First-principles data

| Compound | Symmetry | Theory | Calculated band gap [eV] |
|---|---|---|---|
| Sr2YSbO6 | R-3 | DFT-HSE06 | 5.73 |